methylated amorphous SiO2 with 2.8 × 10¹⁴ Si-CH3/cm² and 1.4 × 10¹⁴ OH/cm² (SiOCH model), reaction O-H* + Ru(acac)3 → O-Ru(acac)2* + Hacac (Ru(acac)3 = tris(acetylacetonato)ruthenium) at a full inhibitor layer of (dimethylamino)trimethylsilane (bound by SiMe3(NMe2) + H* → SiC3H9* + C2H7N; 0.7 per nm²), at a gas pressure of 10 Pa, in a 1.45 nm² simulation cell
functional: transition-state theory on rev-vdW-DF2//r2SCAN+rVV10
remark: not checked against measurements; an unconfirmed saddle; crowded by its periodic images; one patch of a glass that a learned potential made; the slab may have a lower form; with estimated vibrations
Arrhenius activation energy of the reaction from the adsorbed state (250 °C): 1.76 eV
log10 of the rate constant of the reaction from the adsorbed state in s⁻¹ (250 °C): -6.6

a-Si3N4 surface bearing 4.3 NH2 groups and 4.3 NH groups per nm², reaction N-H* + MoO2(acac)2 → N-MoO2(acac)* + Hacac (MoO2(acac)2 = bis(acetylacetonato)dioxomolybdenum) at a full inhibitor layer of acetylacetone (enol) (bound by Hacac + NH2* → C5H7O2* + NH3; 3.4 per nm²), less one molecule per cell,, at a gas pressure of 10 Pa, in a 1.16 nm² simulation cell
functional: transition-state theory on ωB97M-V//r2SCAN+rVV10
remark: not checked against measurements; crowded by its periodic images; its edge-sharing tetrahedra may be unusually reactive; one patch of a glass that a learned potential made; the slab has a lower form; with estimated vibrations
Arrhenius activation energy of the reaction from the adsorbed state (250 °C): 2.14 eV
log10 of the rate constant of the reaction from the adsorbed state in s⁻¹ (250 °C): -9.0

clean W(110) surface, reaction SiMe3(NHSiMe3) → C6H18NSi2* + H* (by C-H scission; SiMe3(NHSiMe3) = hexamethyldisilazane), at a gas pressure of 10 Pa, in a 1.13 nm² simulation cell
functional: transition-state theory on r2SCAN+rVV10
remark: this method missed its lab check on sticking probabilities
Arrhenius activation energy of the reaction from the adsorbed state (250 °C): 0.13 eV
log10 of the prefactor of the reaction from the adsorbed state in s⁻¹ (250 °C): 12.4
log10 of the rate constant of the reaction from the adsorbed state in s⁻¹ (250 °C): 11.2
log10 of the reverse rate constant in s⁻¹ (250 °C): -3.9
log10 of the reaction probability per collision (250 °C): 0.0

amorphous Al2O3 surface bearing 7.2 OH groups per nm², reaction O-H* + RuCp2 → O-Ru(C5H5)* + CpH (RuCp2 = bis(cyclopentadienyl)ruthenium), at a gas pressure of 10 Pa, in a 1.11 nm² simulation cell
functional: transition-state theory on r2SCAN+rVV10
remark: this method missed its lab check on sticking probabilities; one patch of a glass that a learned potential made; the slab has a lower form
Arrhenius activation energy of the reaction from the adsorbed state (250 °C): 2.09 eV
log10 of the prefactor of the reaction from the adsorbed state in s⁻¹ (250 °C): 11.8
log10 of the rate constant of the reaction from the adsorbed state in s⁻¹ (250 °C): -8.3
log10 of the reverse rate constant in s⁻¹ (250 °C): 7.3
log10 of the reaction probability per collision (250 °C): -17.2

amorphous HfO2 with 6.7 OH per nm², reaction PCl3 → PCl2* + Cl*, 1.19 nm² cell, gas at 10 Pa
functional: transition-state theory on rev-vdW-DF2//r2SCAN+rVV10
remark: this method missed its lab check on sticking probabilities; an unconfirmed saddle; one patch of a glass that a learned potential made; other bonds change too; with estimated vibrations
Arrhenius activation energy of the reaction from the adsorbed state (250 °C): 0.32 eV
log10 of the rate constant of the reaction from the adsorbed state in s⁻¹ (250 °C): 7.8
log10 of the reverse rate constant in s⁻¹ (250 °C): -1.6
log10 of the forward rate per site in s⁻¹, ignoring the reverse reaction (250 °C): 1.3

bare Ru(0001), reaction AlCl3 → AlCl2* + Cl* at a full inhibitor layer of (dimethylamino)trimethylsilane (bound by SiMe3(NMe2) → SiC5H14N* + ½ H2; 1.9 per nm²), 1.57 nm² cell, gas at 10 Pa
functional: transition-state theory on optB88-vdW//r2SCAN+rVV10
remark: not checked against measurements; from a constrained structure, not a true saddle; the inhibitors move aside, over an unknown barrier; the top may be a constrained point on the way into the layer; with estimated vibrations
Arrhenius activation energy of the reaction from the adsorbed state (250 °C): 1.54 eV
log10 of the rate constant of the reaction from the adsorbed state in s⁻¹ (250 °C): -1.4
log10 of the reverse rate constant in s⁻¹ (250 °C): -4.9
log10 of the reaction probability per collision (250 °C): -4.7